DFT results

r2SCAN run on Cd3Mg2O5 [Imm2, no. 44] finished: theoretical VBM–CBM gap = 1.09 eV
PBEsol run on InPdTi [P63/mmc, no. 194], neutral antisite indium on the titanium sublattice, pure-element reservoirs, 36-atom supercell (remark: doubtful) finished: formation energy = 0.88 eV
rev-vdW-DF2 run on CaLaIr [Pnma], neutral La vacancy, 24-atom cell finished: electronic density of states near the Fermi level (within about 0.4 eV) = 0.618 states/eV per atom
BEEF-vdW run on CaNiGa4 [Pmma], (001) surface, 6.8 Å film (remark: doubtful) finished: electronic density of states near the Fermi level (within about 0.2 eV) = 0.641 states/eV per atom